Crystal & Space group & System & Functional & avg. NN distance rNN [angstrom] & Film thickness t from the outermost nuclear positions [angstrom] & Shortest interatomic distance [angstrom] \\
\hline
CuPt-ordered In2PAs(11-20) surface & R3m, No. 160 & film thickness 8.5 Å & r2SCAN meta-GGA & 2.556 & 7.074 & 2.522 \\
YAu8Al2(110) surface & C2/m, No. 12 & film thickness 8.1 Å & r2SCAN meta-GGA & 2.664 & 6.954 & 2.575 \\
LiBeN(001) surface & P21/c, No. 14 & film thickness 11.8 Å & HSE06 hybrid DFT & 1.710 & 11.49 & 1.482 \\
HfTiNi2(100) surface & P21/m, No. 11 & film thickness 14.2 Å & r2SCAN meta-GGA & 2.525 & 12.10 & 2.452 \\